DFT results

Formula; Symmetry; System; Theory; Remark; Result; experiment
La4Ti3O12; No. 148; +2.25% (0001) biaxial strain, out-of-plane dimension fixed; r²SCAN; -; "strain energy per atom 15.73 meV/atom; average in-plane stress (tensile positive) 8.642 GPa"; -
Sn2PtS5Se; No. 156; -; r2SCAN+rVV10; -; enthalpy of formation -0.53 eV atom⁻¹; -
NaMg3ZnPAs2; No. 25; -; r²SCAN; -; cell volume per atom 22.7 Å3/atom; -
Mo2Ru3Al; No. 123; -; PBEsol; -; incompressibility 272 GPa; -
TiRhPtAu; No. 47; -; WC+SOC; doubtful: the average over energy may be far from the value at the Fermi level itself, and can even change the other way; density of electronic states g(E) within roughly 0.2 eV on either side of the Fermi level 0.425 states/eV per atom; -
TaNb2Au6Al3; No. 65; -; PBEsol; without LO-TO splitting; top zone-centre optical mode 274 cm^-1; -
Sc4Zr2ZnGaC2; No. 139; -; r2SCAN+SOC; -; enthalpy of formation -0.69 eV atom⁻¹; -
In3AlSbN3; No. 25; -; PET-OMAD-S (machine-learned potential); without LO-TO splitting; top zone-centre optical mode 576 cm^-1; -
TiV2Mn3; P4/mmm; on the lattice of TiNb2Mn3; r²SCAN; "doubtful; without LO-TO splitting"; top zone-centre optical mode 263 cm^-1; -
TiTaInC; P63mc; -; LAK; -; cell volume per atom 15.7 Å3/atom; -
YMoPb; No. 129; -; r²SCAN; -; lowest optical-branch frequency at the BZ center (negative for an imaginary mode) -56.76 cm^-1; -
BaSe2; No. 140; -; HSE06; -; "volumetric mass density 5.186 g/cc; mean distance to the closest neighbouring atom 2.718 Å; a-axis length 6.652 Å; unit-cell edge length c 8.549 Å; average nearest-neighbor distance at the 8-coordinate Ba site 3.382 Å"; BaSe2 (ThC2 type, C2/c): density 4.94 g/cm³ (X-ray diffraction)
AuPd2Sn; No. 123; constrained to the AuAg2Sn lattice; HSE12+SOC; -; "density of electronic states g(E) within roughly 0.2 eV on either side of the Fermi level 0.382 states/eV per atom; Fermi-surface average of v_F 6.724 10⁵ m/s"; -
Co2SbAsS2; No. 4; uniaxial [001] strain of +3%; HSE06; -; "a-axis length 5.667 Å; b 5.670 Å; unit-cell edge length c 5.867 Å; volumetric mass density 6.671 g/cc; mean distance to the closest neighbouring atom 2.320 Å; minimum first-shell coordination distance d_min of Sb 2.445 Å"; -
Zr5TiO3; No. 157; -; PBEsol; -; enthalpy of formation -1.82 eV atom⁻¹; -
Ra2YMoO6; No. 225; (001) in-plane biaxial strain of -0.75%; PBEsol; -; lowest optical-branch frequency at the BZ center (negative for an imaginary mode) 85.96 cm^-1; -
KNa2Bi; No. 225; -; PET-OMat-S (machine-learned potential); -; enthalpy of formation -0.37 eV atom⁻¹; -
γ′-Ni3Al; -; (001) in-plane biaxial strain of +1.6%; r²SCAN; -; cell volume per atom 11.1 Å3/atom; -
ScNiCuZn; No. 216; -; r2SCAN+rVV10; -; "density of electronic states g(E) within roughly 0.2 eV on either side of the Fermi level 0.539 states/eV per atom; Fermi-surface average of v_F 5.615 10⁵ m/s"; -
Ca2Au2AsSb; P3m1; -; PBEsol; -; incompressibility 57 GPa; -
In2NAs; No. 115; (001) in-plane biaxial strain of -0.8%; v2-sregTM; -; calculated energy gap 0.00 eV; -
HfSi2GeO8; No. 65; -; PBEsol; -; direction-averaged n(0) 2.042; -
NbO; No. 221; uniaxial [111] strain of +1%; r²SCAN; -; "density of electronic states g(E) within roughly 0.2 eV on either side of the Fermi level 0.336 states/eV per atom; strain energy per atom 1.196 meV/atom; σ (uniaxial, tension positive) 3.083 GPa"; -
CuAl5; No. 123; -; r2SCAN+rVV10; -; cell volume per atom 15.0 Å3/atom; -